At the r²SCAN level, orthorhombic Ba2CdAs2 (Cmc2_1) shows an ε∞ of 9.45.

At the r²SCAN level, monoclinic Na3LuF6 (P2_1/c) shows a ρ_calc of 4.90 g/cc and an E_coh of 4.80 eV/atom.

According to G0W0 from r2SCAN (with r2SCAN's spin-orbit coupling added), SrPb(TeO3)2 (Pm) has a calculated Eg^dir (G0W0+SOC) of 3.44 eV and a calculated G0W0+SOC direct–fundamental gap difference of 0.13 eV.

At the r²SCAN level, hexagonal TiBeB (P6_3/mmc) shows a formation energy per atom of -0.58 eV/atom.

According to HSE06, tetragonal Na2CuTaS4 (I-42m) has a calculated VBM–CBM gap of 2.69 eV.

At the r²SCAN level, Ti3C2N (P63/mmc) shows a formation energy per atom of -1.27 eV/atom.

At the r2SCAN, of the electrons alone level, tetragonal ordered Cd0.2Zn0.8Se (I-4m2) shows a refractive index of 2.545 and a refractive index anisotropy (Δn) of 0.013.

According to HSE06, cubic Bi(HF2)3 (Pm-3) (remark: without LO-TO splitting) has a highest Γ-point phonon frequency of 1399 cm⁻¹.

According to r²SCAN, W2MoMn3B4 (Amm2) has a maximum atomic magnetic moment μ_max of 2.44 μB, a μ_0M_s of 0.00 T, an unsigned degree of spin polarisation at EF of 0.0 % and an energy advantage of parallel spin alignment over the best alternative arrangement of -5 meV per magnetic atom.

At the HSE06 level, cubic perovskite CsHgF3 shows a calculated direct gap Eg^dir of 4.85 eV.

At the a learned potential, on a structure that the potential relaxed and DFT didn't level, orthorhombic YRh3Si2 (Imma) shows a volume after relaxation with a machine-learning interatomic potential instead of DFT of 15.48 Å^3/atom, a MLFF formation energy E_form of the MLFF-optimised structure without DFT re-optimisation of -1.091 eV/atom and a ΔE_MLIP vs. competing phases (MLIP-relaxed, not DFT-relaxed) of -35 meV per atom.

At the r2SCAN+rVV10 level, Li2Mg2Ge2Te5 (P-3m1) shows a ρ_calc of 5.09 g/cc, a signed distance to the hull of all other phases (positive above) of 61 meV per atom and an E_coh of 3.16 eV/atom.